Calculated properties

AlIn3N4 (space group Pm-3m, no. 221)
functional: DFT-PBE
remark: doubtful: the cell and its end members may not have kept one structure
energy of mixing from AlN and InN in the Fm-3m structure: 192.6 meV/atom

AlInN2 (space group P4/mmm, no. 123)
functional: LDA (VWN)
remark: doubtful: it includes the strain energy of another functional's geometry
energy of mixing from AlN and InN in the Fm-3m structure: 291.3 meV/atom